Simulation summary

formula; symmetry; system; functional; remark; result
c-Si (Fd-3m) at a substitutional B doping level of 7.7×10²⁰ cm⁻³ (atomic fraction 1.56%); -; periodic array of neutral dopants, at the undoped r2SCAN lattice, no spin-orbit coupling; HSE06 on r²SCAN geometries; this method missed its lab check; "hole Drude effective mass 0.368 m₀; ħω_p 1.70 eV"
Ti-Al compound TiAl₃; I4/mmm; migration of the Al vacancy, self-diffusion; RPBE on r²SCAN geometries; "not checked against measurements; an upper bound; activation energies built on it missed their lab check"; "migration barrier within the (001) plane 0.78 eV; upper bound on the barrier to 3D long-range migration, E_m 1.14 eV"
H interstitial near SiO₂ on both polar faces of GaN; -; 2.4 Å into the amorphous SiO2 from interface 2, the N face, (000-1), of GaN against SiO2, bonded to 1 O at charge +1, bonded to 1 Ga at charge -1; TASK; "one site in one model; shallow levels aren't counted; its depth differs with its charge"; "preferred charge state in the p-type limit (Fermi level at the GaN VBM) 1 e; equilibrium charge state with E_F at the conduction band edge of GaN -1 e"
the reaction I2* → 2 I* on Ni-terminated δ-Ni2Si(100) (axes b < a < c); -; -; harmonic transition-state theory on optB88-vdW//rev-vdW-DF2; "the same calculation in rev-vdW-DF2 missed its lab check on barriers; the saddle is mainly another motion than the bond's breaking; a reactant or product has no intact minimum"; log₁₀(k_−1/s⁻¹), reverse step, per site with θ = 1 for each reacting adsorbate, T = 300 °C -9.6